Task: estimate the MACE-MPA-0 (machine-learned potential) result for LiCo2AlO4 (C2/m).
Answer: shear modulus (Hill average) 62.11 GPa, Young's modulus (Hill average) 164.3 GPa, Poisson's ratio (Hill average) 0.323, longitudinal speed of sound in a polycrystal 6.897 km/s, transverse speed of sound in a polycrystal 3.530 km/s and elastic Debye temperature 566.3 K